RPBE//r2SCAN+rVV10 gives the etch step (*O)3Si(CH3) + HF(g) + H2O(g) → (*O)3SiF + CH4(g) + H2O(g) (HF replacing CH3, with H2O as the proton's relay) on a-SiO$_2$ (4.1 Si-CH$_3$/nm²) (at the Si that starts bonded to O at 1.61, O at 1.64, O at 1.66 and C at 1.84 Å, whose 1.84 Å bond breaks, 1.45 nm² cell) (remark: not checked against measurements; one patch of a glass that a learned potential made; one site of one small amorphous model) a total binding energy of the two coadsorbed reactants relative to the free molecules and surface (negative if bound) of 0.02 eV. rev-vdW-DF2 gives atomic H adsorbed on Ir(111) precovered with 6.8 I per nm² (1.03 nm² cell) a shortest H–Ir bond length between adsorbate and surface of 1.75 Å.